formula, space group, case, method, remark, result
sodium gallium hydride (NaGaH4), Cmcm, -, optB88-vdW, -, calculated Eg^dir 4.928 eV
potassium iron fluoride KFeF6, R-3m, -, r²SCAN+rVV10, -, magnetic moment 0.38 μB per atom
RbK3Po2, P-4m2, -, r²SCAN+D3(BJ)-ATM, -, formation energy from the elements -1.09 eV atom⁻¹
stannite Cu2ZnSiTe4, -, 3 GPa, r2SCAN meta-GGA, -, min. optical phonon freq. at Γ (imag. as negative) 52.90 1/cm
Ni-Ag-Cu compound NiAg4Cu2, I4/mmm, -, SevenNet-0 (machine-learned potential), without LO-TO splitting, highest phonon wavenumber at q = 0 (without LO–TO splitting) 235 1/cm
mercury zinc telluride HgZnTe2, P-4m2, "biaxially strained by +3% in the (001) plane, cell otherwise fixed", Stillinger-Weber (force field), -, E(ε) − E(0) 17.93 meV/atom; half-trace of the in-plane stress tensor (compression negative) 2.947 GPa
Au-Mg compound AuMg4, I4/mmm, -, r2SCAN meta-GGA, -, density of states within about 0.2 eV of the Fermi energy 0.329 states/eV per atom
barium hafnium sulfide (BaHfS3), R-3c, -, r²SCAN+SOC, doubtful: it includes the strain energy of another functional's geometry, formation energy from the elements -2.15 eV atom⁻¹